Computed values

DFT-PBEsol run on amorphous phase of Ru48W12N40, formed by rapid cooling of the melt (remark: a learned potential made the glass) finished: shortest distance from W to the nearest W = 2.78 Å, shortest distance from W to the nearest N = 1.84 Å, shortest distance from W to the nearest Ru = 2.47 Å, shortest distance from N to the nearest N = 2.42 Å, shortest distance from N to the nearest Ru = 1.86 Å, shortest distance from Ru to the nearest Ru = 2.35 Å
DFT-PBEsol run on aluminum in Fm-3m, No. 225, randomly distributed substitutional W on Al sites, 12.0 defects per 100 lattice sites finished: shortest distance from W to the nearest W = 2.61 Å, shortest distance from W to the nearest Al = 2.65 Å, shortest distance from Al to the nearest Al = 2.64 Å